Simulation summary

Task: estimate the r²SCAN+rVV10 result for thiospinel CuIr2S4 (Fd-3m).
Answer: ω_p (E ∥ a) 2.31 eV, plasma frequency ω_p along b 2.31 eV, ħω_p,c 2.31 eV and largest plasma energy ħω_p along any direction 2.31 eV

Task: estimate the r²SCAN+rVV10 result for CuIn4 (Im-3m).
Answer: ω_p (E ∥ a) 8.19 eV, plasma frequency ω_p along b 8.19 eV, ħω_p,c 8.19 eV and largest plasma energy ħω_p along any direction 8.19 eV